First-principles data

With LDA, we obtain for wurtzite AlN with Y on 16.7% of the cation sites ((0001) film at +1% biaxial strain, one quasi-random Al40Y8N48 cell, single domain) (remark: not checked against measurements) an elastic constant C11 of 302 GPa, an elastic constant C12 of 135 GPa, an elastic constant C13 of 121 GPa, an elastic constant C33 of 260 GPa and an elastic constant C44 of 98 GPa.